[harmonic transition-state theory on optB88-vdW//rev-vdW-DF2] reaction Hdmap* → dmap* + H* on Cu(111), Hdmap: 1-dimethylamino-2-propanol, dmap: 1-dimethylamino-2-propoxide (remark: the same calculation in rev-vdW-DF2 missed its lab check on barriers): log10 of the forward rate coefficient in s⁻¹ at 200 °C = 3.2, log10 of the forward rate coefficient in s⁻¹ at 300 °C = 4.8, log10 of the forward rate coefficient in s⁻¹ at 400 °C = 5.9, log₁₀(k_−1/s⁻¹), reverse step, per site with θ = 1 for each reacting adsorbate, T = 300 °C = 2.9, common logarithm of the reaction probability per molecule striking the surface from the gas at 300 °C = -4.8
[PBEsol + Boltzmann transport with a constant mean free path] 1T-Nb₂CS₂ (space group P-3m1), r2SCAN lattice parameters and atomic positions (remark: not checked against measurements; without dispersion, so weakly bound layers or chains may lie too far apart): orbital magnetoresistance with the field perpendicular to the current (three-axis average, field × mean free path = 100 T nm) = 1.6 %, orbital magnetoresistance with the field perpendicular to the current (three-axis average, field × mean free path = 1000 T nm) = 53 %, orbital contribution to the longitudinal magnetoresistance at Bλ = 100 T nm, averaged over x, y and z = 1.1 %, orbital contribution to the longitudinal magnetoresistance at Bλ = 1000 T nm, averaged over x, y and z = 19 %
[transition-state theory on rev-vdW-DF2//r2SCAN+rVV10] amorphous Al2O3 with 7.2 OH per nm², reaction O-H* + APTES → O-Si(OEt)2(C3H8N)* + EtOH (APTES = (3-aminopropyl)triethoxysilane), 1.11 nm² cell, gas at 10 Pa (remark: this method missed its lab check on sticking probabilities; crowded by its periodic images; one patch of a glass that a learned potential made; the slab has a lower form): log10 of net reaction events per site per second at 150 °C, disregarding competing reactions = -1.3, log10 of net reaction events per site per second at 250 °C, disregarding competing reactions = 1.2, log10 of net reaction events per site per second at 350 °C, disregarding competing reactions = 1.5, log10 of net reaction events per site per second at 450 °C, disregarding competing reactions = 0.6
[transition-state theory on optB88-vdW//r2SCAN+rVV10] a-Si₂N₂O with NH₂, OH and NH surface densities of 1.7, 3.4 and 3.4 nm⁻², reaction O-H* + B2H6 → O-BH2* + BH3* + H2 (with further changes of bonds), cell footprint 1.18 nm², gas pressure set to 10 Pa (remark: r2SCAN+rVV10 missed its lab check on sticking probabilities; a lower path may exist; its edge-sharing tetrahedra may be unusually reactive; one patch of a glass that a learned potential made; other bonds change too; the slab has a lower form): Arrhenius activation energy for reaction from the adsorbed state (250 °C) = 0.80 eV, log10 of the rate constant from the adsorbed state in s⁻¹ at 250 °C = 3.8, log10 of the reverse rate constant in s⁻¹ at 250 °C = 3.6, base-10 logarithm of the reactive sticking coefficient, 250 °C = -7.9
[HSE06] baddeleyite (zirconia), F atom occupying an O lattice site, lowest-energy configuration for each charge state (remark: the supercell may bias an open shell's anisotropy; not checked against measurements): biaxial strain coefficient of the formation energy, (001) plane, tensile strain positive, charge state q = 0 = -29 meV/%, strain coefficient of the formation energy for uniaxial stress along [100], tension positive, charge state q = 0 = -24 meV/%
[HISS] Ge dangling bond back-bonded to two Ge and one O near the Al₂O₃/Ge(001) interface, 0.3 Å into the Ge from interface 2, the lower (001) face of Ge against Al2O3, total charge +1, reaction: among the atoms of Ge-H + H in a bond of the channel, a step that breaks Ge-H, Ge-H, Ge-H and O-Al and forms Ge-H, Ge-Ge and O-H (remark: one path at one site in one model; not checked against measurements): total-energy change from initial to final state = -2.37 eV
[transition-state theory on HSE06-D3(BJ)//r2SCAN+rVV10 with a ωB97M-V cluster correction] Si(100)-(2×1) saturated with coadsorbed NH₂ and H (one of each per dimer, NH₂ in a same-side arrangement along the row), etch step (*Si)2(*SiH)Si(NH2) + HF(g) + H2O(g) → (*Si)(*SiH)SiF(NH2) + *SiH + H2O(g) (HF breaking the Si-Si back bond, with H2O as the proton's relay), 1.18 nm² surface cell (remark: r2SCAN+rVV10 missed its lab check on barriers): log10 of the rate constant in s⁻¹ for reaction from the adsorbed state at 25 °C = -23.8, log10 of the rate constant in s⁻¹ for reaction from the adsorbed state at 250 °C = -8.4, log10 of the rate constant in s⁻¹ for reaction from the adsorbed state at 600 °C = -0.2
[B2GP-PLYP-D3(BJ)//ωB97X-D3(BJ)] gas-phase dissociative ionization e⁻ + GeCl2(NMe2)2 → GeCl2(NMe2)⁺ + NMe2 + 2 e⁻ (remark: not checked against measurements): thermodynamic energy threshold E_thr at 0 K = 10.36 eV
[LDA on r2SCAN+rVV10 geometries] a free-standing (111) film of 5 cation layers cut from polar orthorhombic (Pca21) HfO2, polar axis c, with 4 HF taken up on each face per 45 Å² cell (remark: not checked against measurements; includes the effect of the field from its faces' net charge): slab energy in excess of the bulk crystal and free HF at 0 K, divided by the total area of both surfaces = -1.043 J/m², relative energy (references: bulk monoclinic P21/c and free HF, 0 K) = -243.7 meV per cation, average adsorption energy E_ads per HF molecule, referenced to the clean slab (negative if favourable) = -1.900 eV
[optB88-vdW//r2SCAN+rVV10] methyl-functionalized amorphous SiO₂ (model of SiOCH) with 2.8 Si-CH₃/nm² and 1.4 OH/nm², tricarbonyl(trimethylenemethane)ruthenium adsorbed on a full inhibitor layer of pivalic acid (bound by tBuCOOH + OH* → C5H9O2* + H2O; 0.7 per nm²), 1.45 nm² supercell (remark: not checked against measurements; one patch of a glass that a learned potential made; the slab may have a lower form): energy of molecular adsorption, with negative values meaning bound = -0.76 eV
[PBEsol ΔSCF on r2SCAN+rVV10 geometries] Si₀.₅Ge₀.₅(100)-(2×1):H with one H per dimer atom, Hf atom (in Cl3Hf; bonded to 3 Cl, and to Si of the surface) of the adsorbed product of the step Si-H* + HfCl4 → Si-HfCl3* + HCl, areal coverage of 0.82 per square nanometer (remark: not checked against measurements; one random arrangement of the alloy; the product may have lower forms; less sure, as electrons probably drifted into a level that the hole pulls down; less sure for a transition metal in a compound): ΔBE(Hf 4f7/2) vs. gas-phase HfCl₄ (reference Hf bonded to 4 Cl) = -2.73 eV
[RPBE ΔSCF on r2SCAN+rVV10 geometries] O(2×2)/Ru(0001) surface with hcp-site O at 1/4 ML coverage, C atom (bonded to 3 C and Ru; one of 2 alike) of intact adsorbed tricarbonyl(2,3-dimethylbutadiene)ruthenium, areal coverage of 0.99 per square nanometer (remark: its lab check passed, but had no case like this; at best metastable, as a reacted form is lower): C 1s BE (vs. EF, one-point calibration to experiment) = 284.84 eV
[ωB97M-V/C-PCM//B3LYP-D4] SiH₂(OH)–SnH₃ + H2O (aqueous Si–Sn cleavage, SiGeSn cluster model), adduct-free direct route in pure H₂O, 3 explicit waters in addition to the reactants (remark: this method missed its lab check): effective activation Gibbs energy at 25 °C (maximum rise above the lowest preceding minimum, reactants included) = 59.0 kJ/mol, log10 of the pseudo-first-order Eyring rate constant per bond in s⁻¹ at 25 °C in pure water = 2.5
[r2SCAN+rVV10] bare (111)-oriented rhodium surface, surface Rh atom (bonded to 9 Rh, and to Cl of the adsorbate; level with the adsorbate-free surface's top heavy atom; one of 3 alike) beside the adsorbed product of the step MoO2Cl2 → MoO2Cl* + Cl*, areal coverage of 1.01 per square nanometer (remark: the product may have lower forms): shortest Rh–Rh bond length = 2.62 Å, maximum bond distance r_max(Rh–Rh) = 2.76 Å, d(Rh–Cl_ads) = 2.45 Å
[ωB97X-D3(BJ)] gaseous Hf(OSiF(OSiH3)2)(CH3O)2Cp: permanent electric dipole moment (μ) = 3.89 D
[binary-encounter-Bethe (BEB) theory on Hartree-Fock orbitals with an ωB97M-V threshold] gaseous SO2Br, name: bromodioxosulfur (remark: not checked against measurements): maximum total electron-impact ionization cross section = 8.31 Å², electron ionization (EI) cross-section peak energy = 84 eV